Sc2GeTe4 (C2/m), (100) surface by r2SCAN -> ionization energy 4.99 eV
Cu₂HgGeTe₂Se₂ (C2, #5), (100)-oriented surface by r2SCAN -> ionization energy 4.84 eV
Sn₂O₃ (R3̄, #148), (0001)-oriented surface by r2SCAN -> ionization energy 5.68 eV
Rb₂Cd₅As₄ (Cmcm, #63), (100)-oriented surface by r2SCAN+rVV10 -> ionization energy 3.10 eV